{"compound": "bare Si(100), with buckled dimers (p(2×2))", "system": "reaction SiMe3Cl → SiMe3* + Cl* (dissociative adsorption), 1.18 nm² cell", "method": "r2SCAN+rVV10", "Si-Si bond length of the newly formed bond in the product [Å]": 2.37, "new Cl-Si bond length in the product [Å]": 2.09}
{"compound": "orthorhombic SrNbO3", "system": "r²SCAN meta-GGA geometry, axes labelled b, c, a from longest to shortest", "method": "hybrid DFT (HSE06)", "G/A (ballistic) across (111) [×10¹⁵ S/m²]": 0.498}
{"compound": "an O vacancy near the interface of SiO2 on Si3N4", "system": "0.2 Å into the amorphous Si3N4 from interface 1", "method": "hybrid DFT (HSE06)", "remark": "one site in one model; a metastable level; the glass itself may hold the carrier; the defect moves or rebonds away from this site; this method missed its lab check", "+2/+1 trap level above the valence band edge of amorphous Si3N4 [eV]": 0.42}
{"compound": "the gas-phase dissociation GaMe(hfac)⁻ → Ga(hfac) + CH3⁻", "system": "hfac: hexafluoroacetylacetonato", "method": "ωB97M-V//ωB97X-D3(BJ)", "remark": "not checked against measurements; a ground state's spin is unsure", "ΔE_diss(0 K) [eV]": 2.88}